1. Cd1 In1 Li1 Se3 (space group Cm), +2% biaxial strain in the (010) plane: HSE06 hybrid DFT average volume per atom 27.9 Å^3/atom
2. In6 N1 Sb5 (space group Pmmm): v2-sregTM reflectance (589 nm) 74.78 %, refractive index n (λ = 589 nm) 2.397, refractive index n (λ = 193 nm) 0.352, imaginary refractive index (193 nm) 1.938